[BEEF-vdW] V2Rh in I4/mmm, No. 139: ΔH_f = -0.24 eV atom⁻¹
[DFT-LDA] H2Zn2O3 in P-3m1, No. 164 (remark: doubtful: it includes the strain energy of another functional's geometry): ΔH_f = -1.41 eV atom⁻¹